Compound  Space group  System  Functional  Remark  Result  lab value
cubic intermetallic MnAu  Pm3̄m, No. 221  -0.5% uniaxial deformation along [001]  r2SCAN  -  magnetic moment 0.00 μB per atom  -
CuAu-ordered copper indium telluride  P4̄m2, No. 115  -  PBE  doubtful: it includes the strain energy of another functional's geometry  formation energy -0.23 eV per atom  CuInTe2 (I-42d): formation enthalpy -107.1 kJ/mol
HfZr2CrN4  P4mm  -  BLYP  not the ground state  calculated band gap 0.00 eV  -
cubic lead titanium tin oxide PbTi₂SnO₆  Fm3̄m, No. 225  -  r2SCAN  doubtful  electron effective mass 0.69 electron masses  -